Task: estimate the r²SCAN result for cubic Ba2PrRuO6 (space group Fm-3m, #225).
Answer: quadrupole coupling size (Ru) 0.320 MHz, highest NQR line (Ru) 0.096 MHz, field gradient Vzz (O) 4.32 ×10²¹ V/m², field gradient's asymmetry (O) 0.04, quadrupole coupling size (O) 2.68 MHz and highest NQR line (O) 0.803 MHz

Q: What does r²SCAN give for orthorhombic Sc2HfCu3 (space group Cmmm, #65)?
A: The quadrupole coupling size (Hf) is 515 MHz and the highest NQR line (Hf) is 107 MHz.

Q: What does r²SCAN give for orthorhombic CrAlB4 (space group Immm, #71)?
A: The quadrupole coupling size (Al) is 1.82 MHz, the highest NQR line (Al) is 0.547 MHz, the field gradient Vzz (B) is 1.01 ×10²¹ V/m², the field gradient's asymmetry (B) is 0.06, the quadrupole coupling size (B) is 0.992 MHz and the highest NQR line (B) is 0.496 MHz.

Task: estimate the r²SCAN result for tetragonal CaAuZnAl2 (space group I4mm, #107).
Answer: quadrupole coupling size (Zn) 4.85 MHz, highest NQR line (Zn) 1.46 MHz, field gradient Vzz (Al) -0.57 ×10²¹ V/m², field gradient's asymmetry (Al) 0.32, quadrupole coupling size (Al) 2.02 MHz and highest NQR line (Al) 0.595 MHz